Simulation summary

Rh(cod)Cp adsorbed on Rh(111) precovered with 10.2 H per nm², 1.57 nm² cell, cod: 1,5-cyclooctadiene / RPBE//rev-vdW-DF2 (remark: the same calculation in rev-vdW-DF2 missed its lab check on clean surfaces) / formation energy (against Rh(cod)Cp(g)): 0.43 eV / change in adsorption energy from the clean surface (positive if weaker): 0.25 eV
adsorbed Mo(PF₂)(PF₃)₂ on Mo(110) / rev-vdW-DF2 (remark: this method missed its lab check) / formation energy (against Mo(s), HF(g), PH3(g) and H2(g)): -7.02 eV
SiFI₂ on the Si-terminated PtSi(011) surface (axes b < a < c) / rev-vdW-DF2 (remark: this method missed its lab check) / formation energy (against HF(g), SiH4(g), HI(g) and H2(g)): -3.77 eV
adsorbed CHCF₂ on Ir(111) / rev-vdW-DF2 (remark: this method missed its lab check) / formation energy (against CH4(g), HF(g) and H2(g)): 2.64 eV
N_O defect in amorphous InGaZnO₄ with a low mass density of 5.24 g cm⁻³, O position with first-shell Ga at 1.82, 1.89 Å and Zn at 2.03 Å in the undefected host, E_F at the CB minimum, (1/2)N₂ and (1/2)O₂ as energy references / DFT (r2SCAN) (remark: a learned potential made the glass; not checked against measurements, and a related check on crystals missed; one site in one model) / formation energy (charge -1): 4.03 eV
adsorbed CF₃CO on Ru(0001) / optB88-vdW//rev-vdW-DF2 (remark: the same calculation in rev-vdW-DF2 missed its lab check) / formation energy (against H2O(g), CH4(g), HF(g) and H2(g)): 3.35 eV
CH3CH(CH3)NC(CH3)N adsorbed on Cu(111) / r2SCAN+rVV10//rev-vdW-DF2 (remark: the same calculation in rev-vdW-DF2 missed its lab check) / formation energy (against CH4(g), NH3(g) and H2(g)): 4.84 eV
oxygen vacancy (V_O) close to the interface between amorphous SiO₂ and amorphous InGaZnO₄, z = 4.3 Å into a-SiO₂ (z = 0 at interface 2), bonding neighbors: 2 Si, E_F = 0 at the a-InGaZnO₄ VBM, O₂ molecules as chemical potential reference / hybrid DFT (HSE06) (remark: one site in one model; includes a wider rearrangement of the stack; not converged with the cell's size; not checked against measurements) / formation energy (charge +2): -0.57 eV
SiH2CH2CHCH2 adsorbed on Co/Si-terminated CoSi(100) / optB88-vdW//rev-vdW-DF2 (remark: the same calculation in rev-vdW-DF2 missed its lab check) / formation energy (against CH4(g), SiH4(g) and H2(g)): 0.76 eV
SiF₃ adsorbed on the Ni/Si termination of NiSi(111) / r2SCAN+rVV10//rev-vdW-DF2 (remark: the same calculation in rev-vdW-DF2 missed its lab check) / formation energy (against HF(g), SiH4(g) and H2(g)): -5.03 eV
Mo(NH)(PF₃)₄/β-Mo₂N(001) (mixed Mo/N termination) / optB88-vdW//rev-vdW-DF2 (remark: the same calculation in rev-vdW-DF2 missed its lab check; some starts fell apart, so it may be short-lived) / formation energy (against Mo(s), HF(g), PH3(g), NH3(g) and H2(g)): -10.78 eV
interstitial H atom in the vicinity of the a-ZrO₂/a-Al₂O₃ interface, site in a-Al₂O₃ at 2.7 Å from interface no. 1, bound to 1 O in the +1 state and to 1 Al in the -1 state, Fermi energy at the a-ZrO₂ valence band edge, vs. H₂ molecules / DFT (r2SCAN) (remark: one site in one model; not checked against measurements) / formation energy (charge +1): -2.53 eV / formation energy (charge 0): 2.38 eV / formation energy (charge -1): 4.21 eV
substitutional N at the O site in a-InGaZnO with In:Ga:Zn = 1:1:2, O position with first-shell Ga at 1.86, 1.88 Å and Zn at 1.99 Å in the undefected host, E_F at the CB minimum, (1/2)N₂ and (1/2)O₂ as energy references / DD-PBE0 (remark: a learned potential made the glass; not checked against measurements, and a related check on crystals missed; one site in one model) / formation energy (charge -1): 3.32 eV
an O vacancy near the interface of SiO2 on the polar faces of GaN, 1.4 Å into the amorphous SiO2 from interface 2, the N face, (000-1), of GaN against SiO2, at a site bonded to 2 Si, Fermi level at the VBM of GaN, against O2 molecules / hybrid DFT (HSE06) (remark: one site in one model; includes a wider rearrangement of the stack; not converged with the cell's size; not checked against measurements) / formation energy (charge +2): -0.17 eV
Cl on O's site in amorphous In-Zn oxide (In:Zn = 1:2), at an O site originally bonded to Zn at 1.87 Å, Zn at 1.89 Å, In at 2.13 Å, Fermi level at the conduction band minimum, against ½Cl2 and ½O2 / DD-PBE0 (remark: a learned potential made the glass; not checked against measurements; one site in one model; includes a lasting rearrangement of the glass) / formation energy (charge -1): 2.38 eV
SiCl₃ adsorbed on the O-precovered (12.1 nm⁻²), Si-terminated (112) surface of tetragonal MoSi₂, cell cross-section 1.24 nm^2 / RPBE//rev-vdW-DF2 (remark: the same calculation in rev-vdW-DF2 missed its lab check on clean surfaces; the surface itself rearranges; the layer rearranges into a lower form than its reference; may include a further rebuilding of the surface) / formation energy (against HCl(g), SiH4(g) and H2(g)): -1.77 eV
one Cl atom replacing one O atom in amorphous Ga-Zn oxide (Ga:Zn atomic ratio 1:5), O site with d(O–Ga) = 1.82 Å and d(O–Zn) = 1.94, 2.07, 2.11 Å in the defect-free cell, ε_F at CBM, μ = ½E(Cl₂) and ½E(O₂) / HSE06 (relaxed in HSE06) (remark: a learned potential made the glass; not checked against measurements; one site in one model) / formation energy (charge +1): 2.39 eV
Ta((CH3)3CN)(N(CH3)2)2(NH) adsorbed on N-terminated ε-TaN(10-11) / RPBE//rev-vdW-DF2 (remark: the same calculation in rev-vdW-DF2 missed its lab check) / formation energy (against Ta(s), CH4(g), NH3(g) and H2(g)): 5.45 eV
CHNH adsorbed on Si-terminated Mo5Si3(110) / optB88-vdW//rev-vdW-DF2 (remark: the same calculation in rev-vdW-DF2 missed its lab check) / formation energy (against CH4(g), NH3(g) and H2(g)): 0.86 eV
F interstitial in 1:4:1 (In:Ga:Zn) amorphous In-Ga-Zn oxide, site where it relaxes to a fluoride ion in the -1 charge state, F coordinated to Ga (1.91 Å) and In (2.20 Å), Fermi level at the CBM, relative to ½F₂ / DFT (r2SCAN) (remark: a learned potential made the glass; not checked against measurements; one site in one model) / formation energy (charge -1): -2.93 eV
Rh(CH₂CHCH₂) adsorbed on the Al/Rh termination of RhAl(110) / rev-vdW-DF2 (remark: this method missed its lab check) / formation energy (against Rh(s), CH4(g) and H2(g)): 2.93 eV
SiH₂Cl on a C54 TiSi₂(131) surface terminated by both Si and Ti atoms (indexed with a < b < c) / r2SCAN+rVV10//rev-vdW-DF2 (remark: the same calculation in rev-vdW-DF2 missed its lab check) / formation energy (against SiH4(g), HCl(g) and H2(g)): -2.53 eV
interstitial O in amorphous In-Ga oxide (In:Ga = 1:5), at a site where it rests at charge 0 as a peroxide ion, with O bonded to Ga at 1.95 Å, Ga at 1.98 Å, and O bonded to Ga at 1.92 Å, In at 2.58 Å, Fermi level at the conduction band minimum, against ½O2 / hybrid DFT (HSE06) (remark: a learned potential made the glass; not checked against measurements, and a related check on crystals missed; a single hole may be bound too weakly; one site in one model) / formation energy (charge -1): -0.16 eV
one F atom replacing one O atom in amorphous In-Ga oxide (In:Ga atomic ratio 1:1), O site, d(Ga–O) = 1.85, 1.88, 2.04 Å in the defect-free cell, E_F = E_CBM, chemical potentials from ½F₂ and ½O₂ / HISS (remark: a learned potential made the glass; not checked against measurements; one site in one model) / formation energy (charge -1): 1.88 eV